At the EAM (force field) level, Mg2Al [Cmcm] shows a Hill-averaged shear modulus GH of 23.43 GPa, a Young's modulus (Voigt–Reuss–Hill average) of 61.02 GPa, an energy per atom referenced to the C2/c structure of 15.99 meV atom⁻¹, a Hill-averaged Poisson ratio of 0.302, a polycrystalline longitudinal elastic wave velocity vl of 6.541 km s⁻¹ and a transverse sound velocity vt of the polycrystalline aggregate of 3.483 km s⁻¹.
According to PET-OMat-S (machine-learned potential), Ta5Ga2C3 [No. 166] has a Hill-averaged shear modulus GH of 114.6 GPa, a Young's modulus (Voigt–Reuss–Hill average) of 289.8 GPa, a c11 of 341.0 GPa, a c12 of 116.0 GPa, a c13 of 154.6 GPa and a c33 of 314.7 GPa.